DFT results

CdZnSnO$_4$ [Pmma], ε_[001] = -2%, uniaxial
functional: DFT-PBEsol
average electron effective mass: 0.16 m₀